Mn3O6Rb in No. 10 was studied in DFT (r2SCAN), where its mean atomic volume equals 13.1 Å^3/atom.